{"formula": "orthorhombic TiZrS4", "sg": "Imma, #74", "xc": "r²SCAN", "density [g/cm³]": 3.396, "mean distance to the nearest neighbour [Å]": 2.465, "lattice constant a [Å]": 7.004, "lattice constant b [Å]": 7.365, "lattice constant c [Å]": 10.14, "mean distance from Ti to its 6 nearest neighbours [Å]": 2.446}
{"formula": "bcc tungsten", "case": "uniaxial strain ∥ [111]: +0.5%", "xc": "TM", "resistivity times mean free path, ρλ (in the basal plane) [10⁻¹⁶ Ω m²]": 8.894, "resistivity times mean free path, ρλ (along c) [10⁻¹⁶ Ω m²]": 9.043, "energy relative to the unstrained cell [meV/atom]": 0.352, "uniaxial stress, positive in tension [GPa]": 1.728}
{"formula": "monoclinic BiSb3Te6", "sg": "Cm, #8", "xc": "r2SCAN+D3(BJ)", "remark": "without LO-TO splitting", "highest zone-center phonon [cm⁻¹]": 170}
{"formula": "tetragonal HgLi2Te2", "sg": "I4/mmm, #139", "xc": "GW (G0W0@PBEsol)", "theoretical smallest direct gap [eV]": 1.408, "median energy of the optical transitions [eV]": 5.257}
{"formula": "GeSi7", "sg": "Amm2", "xc": "GGA-PBEsol", "theoretical smallest direct gap [eV]": 0.522}
{"formula": "tetragonal AlZr2", "sg": "I4/mcm, #140", "case": "uniaxial strain ∥ [100]: +3%", "xc": "MACE-MPA-0 (machine-learned potential)", "remark": "without LO-TO splitting", "highest zone-center phonon [cm⁻¹]": 241}
{"formula": "orthorhombic MgCa2PAs", "sg": "Cmc21, #36", "case": "biaxially strained by +0.8% in the (010) plane", "xc": "WC", "energy relative to the unstrained cell [meV/atom]": 0.941, "mean in-plane stress, positive in tension [GPa]": 0.771}
{"formula": "rhombohedral Sc2SeS", "sg": "R3m, #160", "xc": "r2SCAN+rVV10", "density of states within about 0.2 eV of the Fermi level [states/eV per atom]": 0.459, "mean Fermi velocity [10⁵ m/s]": 3.042}
{"formula": "Sn2Mg2S3Se", "sg": "Pmm2", "xc": "PET-MAD-S 1.6 (machine-learned potential)", "lowest optical phonon at the zone centre (negative if imaginary) [cm⁻¹]": -84.71}
{"formula": "ScPtCd", "sg": "I4mm", "case": "on the lattice of ScPtAu", "xc": "AM05", "density of states within about 0.2 eV of the Fermi level [states/eV per atom]": 0.321, "mean Fermi velocity [10⁵ m/s]": 5.376}
{"formula": "monoclinic Y2Ba2O5", "sg": "C2/m, #12", "case": "uniaxial strain ∥ [100]: -1.5%", "xc": "GGA-PBEsol", "lowest optical phonon at the zone centre (negative if imaginary) [cm⁻¹]": 87.36, "mean electronic relative permittivity": 4.303, "long-wavelength refractive index (mean over directions)": 2.074}
{"formula": "tetragonal Pd4Au", "sg": "I4/mmm, #139", "xc": "GGA-PBEsol", "density of states within about 0.2 eV of the Fermi level [states/eV per atom]": 1.252}